When Pd5Sn3 (Cmmm, No. 65) is calculated with r²SCAN, the shortest Pd–Sn bond length is 2.63 Å. When Rb4LiAg3F12 (Im-3m, No. 229) is calculated with r²SCAN, the shortest Ag–F bond length is 2.11 Å, the shortest Li–F bond length is 2.18 Å and the shortest Rb–F bond length is 3.04 Å. When Li2MnCl6 (P21/c, No. 14) is calculated with r2SCAN+U, the shortest Mn–Cl bond length is 2.28 Å and the shortest Li–Cl bond length is 2.45 Å. When IrCuSn4 (I4/mcm) is calculated with r²SCAN, the shortest Ir–Cu bond length is 2.79 Å and the shortest Ir–Sn bond length is 2.82 Å. We ran r²SCAN on HfTiSb (P4/nmm, No. 129) and found that its nearest-neighbour spacing d(Ti–Ti) is 2.77 Å, its shortest Ti–Sb bond length is 2.81 Å and its shortest Hf–Sb bond length is 2.91 Å. When Mg4IrCu (I422) is calculated with r²SCAN, the shortest Ir–Cu bond length is 2.69 Å and the shortest Mg–Ir bond length is 2.69 Å. We ran r²SCAN on Ca2(HF)2(AsF6)(HF2)2F (P4322, No. 95) and found that its shortest H–F bond length is 0.98 Å, its shortest As–F bond length is 1.73 Å and its shortest Ca–F bond length is 2.31 Å. When LaAuIn (Imm2, No. 44) is calculated with r²SCAN, the shortest Au–In bond length is 2.80 Å, the shortest La–Au bond length is 3.30 Å and the shortest La–In bond length is 3.31 Å. We ran r2SCAN+rVV10 on Fr2VSe3 (Cmcm, No. 63) and found that its shortest V–Se bond length is 2.30 Å and its shortest Fr–Se bond length is 3.64 Å. We ran r²SCAN on CaPtGa (Pnma) and found that its shortest Pt–Ga bond length is 2.59 Å and its shortest Ca–Pt bond length is 2.98 Å. When Sc8Ag2Zn (C2/m, No. 12) is calculated with r²SCAN, the shortest Sc–Ag bond length is 2.69 Å and the shortest Sc–Zn bond length is 2.79 Å. When AcCuSb2 (P4/nmm) is calculated with r2SCAN+rVV10, the shortest Cu–Sb bond length is 2.66 Å, the nearest-neighbour spacing d(Sb–Sb) is 3.13 Å and the shortest Ac–Sb bond length is 3.36 Å. When MgAu8Sn2 (Immm, No. 71) is calculated with r²SCAN, the nearest-neighbour spacing d(Au–Au) is 2.84 Å, the shortest Mg–Au bond length is 2.86 Å and the shortest Au–Sn bond length is 2.88 Å. When LiSrIn (Imma, No. 74) is calculated with r²SCAN, the nearest-neighbour spacing d(Li–Li) is 3.06 Å, the shortest Li–In bond length is 3.10 Å and the shortest Sr–In bond length is 3.59 Å. When LiPaNi4 (F-43m, No. 216) is calculated with r²SCAN, the nearest-neighbour spacing d(Ni–Ni) is 2.39 Å, the shortest Li–Ni bond length is 2.83 Å and the shortest Pa–Ni bond length is 2.83 Å. When PtAuInTe3 (Cmcm) is calculated with r2SCAN+rVV10, the shortest Pt–Te bond length is 2.67 Å, the shortest Au–Te bond length is 2.74 Å and the shortest Au–In bond length is 2.79 Å.